Calculated properties

HSE06 predicts that WNbMo3 (R3m) has a softest optical mode frequency at q = 0 (negative if unstable) of 180.1 cm⁻¹.

LDA predicts that ZrSnO4 (Cmmm) (under an applied pressure of 8 GPa) (remark: without LO-TO splitting) has a highest optical phonon frequency at Γ of 803 cm⁻¹.

LDA+SOC gives Ti3Mg2 (R-3m) a total magnetic moment per atom of 0.36 μB/atom.

r2SCAN gives YPt2In (Fm-3m) (on the lattice of ScPt2In) a mean nearest-neighbour (NN) spacing of 2.839 Å and a ⟨d⟩ from the Y site to its 8 NNs of 2.839 Å.